First-principles data

We ran DFT-r2SCAN on Co$_2$IrPtAl$_{12}$ [Pm] (remark: doubtful: it includes the strain energy of another functional's geometry) and found that its E$_{mix}$ (ref. CoPtAl$_6$ and CoIrAl$_6$, both R3m) is 6.597 meV/atom.